crystal	space group	case	functional	result
GaP	-	complex of O replacing P and N replacing P (O_P–N_P), charge -1	r²SCAN	Ga Bader charge (one atom, 6.0 Å from the defect center) 0.78 e; P Bader charge (one atom, 6.0 Å from the defect center) -0.81 e
beta-Ga2O3	C2/m	Cl on O's site next to Zn on Ga's site, charge 0, on the O site with 3 Ga at 1.84 to 1.94 Å and the Ga site with 4 O at 1.84 to 1.87 Å	r²SCAN	Ga Bader charge (one atom, 4.2 Å from the defect center) 1.89 e